First-principles data

Task: estimate the AFQMC on cohesion (against r2SCAN) result for scandium oxysulfide (Sc2O2S) (P6_3/mmc, hexagonal).
Answer: ΔE_coh (AFQMC − DFT) -0.06 eV atom⁻¹

Task: estimate the r²SCAN result for Al2CoHo (Cmcm, orthorhombic) (remark: 4f moments left out).
Answer: magnetic moment per atom 0.0 μB per atom

Q: What does r²SCAN give for a (210)-oriented surface of As2CaNi4 (P4_2/mnm, tetragonal) (no spin)?
A: The work function φ is 3.5 eV.

Q: What does r²SCAN give for the (10-10) surface of Ca3Al3SbSi2O14 (P321)?
A: The E_vac − E_VBM is 6.7 eV.

Q: What does r2SCAN+rVV10 give for BiGeSe (C2/m, monoclinic)?
A: The shear modulus G is 12 GPa and the E is 32 GPa.

Q: What does r2SCAN+U give for Mg4VO5 (C2/m)?
A: The largest atomic magnetic moment is 2.20 μ_B, the saturation magnetisation μ_0M_s is 0.00 T and the energy by which FM order is favored over the best competing order is -142 meV per magnetic atom.

Q: What does r2SCAN+rVV10 give for ordered Ta0.5Nb0.5Te2 (P1, triclinic)?
A: The magnetic moment per atom is 0.0 μB per atom.

Task: estimate the r²SCAN result for C16 NiZr2 (I4/mcm, tetragonal).
Answer: α²F-weighted log-average phonon energy from r2SCAN 12.1 meV, defect-free London length λ_L with the r2SCAN functional 85 nm, clean-limit coherence length (r2SCAN) 43 nm, r2SCAN superconducting gap anisotropy on the Fermi surface 42 % and twice the first moment of the Eliashberg function α²F(ω) in r2SCAN 177 meV²

Q: What does HSE06 give for O6ScV2 (Cm, monoclinic) (remark: the magnetic order is undecided)?
A: The magnetic moment per atom is 0.1 μB per atom.

Task: estimate the G0W0 from r2SCAN result for TaNbO4 (I41).
Answer: theoretical minimum direct gap minus fundamental gap from G0W0, excluding exciton binding 0.24 eV

Q: What does r²SCAN give for a (10-1)-oriented surface of Mg6S5Se (C2/m, monoclinic)?
A: The surface energy σ is 0.5 J m⁻².

Q: What does AFQMC on cohesion (with the RPA's size correction) give for B2O6SnZn (R-3, rhombohedral)?
A: The AFQMC cohesive energy is 5.59 eV atom⁻¹ and the proportion of the cohesion energy arising from correlation effects is 32.5 %.

Q: What does r2SCAN+rVV10 give for Rb3HTe (Pm-3m)?
A: The mean atomic volume is 34 A^3/atom.

Task: estimate the r2SCAN+U result for a (100)-oriented surface of FeO5PZn (Cc, monoclinic).
Answer: surface energy σ 0.4 J m⁻²

Q: What does G0W0 from r2SCAN give for cubic LiO2Rh?
A: The theoretical minimum direct gap minus fundamental gap from G0W0, excluding exciton binding is 0.00 eV.

Task: estimate the r2SCAN+U result for manganese uranate (MnUO4) (Imma, orthorhombic).
Answer: largest atomic magnetic moment 4.12 μ_B, saturation magnetisation μ_0M_s 0.75 T and energy by which FM order is favored over the best competing order 5 meV per magnetic atom